First-principles data

[LDA] orthorhombic CsNC [Amm2, #38], (010)-oriented surface, 14.4 Å thick film: EA = 1.78 eV
[PBEsol] trigonal IrPd3 [P-3m1, #164], (10-10)-oriented surface, 7.0 Å thick film: WF = 5.39 eV
[r2SCAN+D3(BJ)] NbMoSe3Te [P3m1], neutral Se vacancy (site 2 of 3), 24-atom cell (remark: doubtful: a reported test of magnetic order or of stability may not show what is said of it): mean radial displacement of the defect's first coordination shell (positive outward) = 0.216 angstrom, greatest distance moved by any host atom = 0.294 angstrom
[PBE] Sr2Pb3 [P4/mbm]: theoretical bandgap energy = 0.00 eV
[r2SCAN+SOC] lautite (CuAsS) [Pnma, #62]: density of electronic states g(E) within roughly 0.4 eV on either side of the Fermi level = 0.072 states/eV per atom
[PW91] orthorhombic TiPdSi2 [Pmn2_1, #31], (100)-oriented surface, 7.8 Å thick film: theoretical bandgap energy = 0.00 eV
[AM05] rhombohedral K4HgAs2 [R-3m, #166]: heat of formation = -0.49 eV per atom
[PBEsol] anti-CdI2-type Ti2O: atomic volume = 11.9 Å3/atom
[r2SCAN] cubic AcH2 [Fm-3m, #225], F on the H site (F_H), 1 out of 32: density of electronic states g(E) within roughly 0.4 eV on either side of the Fermi level = 0.280 states/eV per atom
[LDA (VWN)] rhombohedral In4GaTe5 [R-3m, #166], Br on the Te site (Br_Te) (site 2 of 3), doped with 20% bromine: density of electronic states g(E) within roughly 0.4 eV on either side of the Fermi level = 0.357 states/eV per atom
[HSE06@PBE] MgSn3O4 [Cm], sheet, 1 layer (remark: doubtful): valence band maximum below the vacuum level = 3.95 eV
[LDA] HfSn3Te4S4, 2D form (remark: doubtful: it includes the strain energy of another functional's geometry): E_mix (reference: HfSn3S8 and HfSn3Te8 sheets of the same type) = 0.758 meV per atom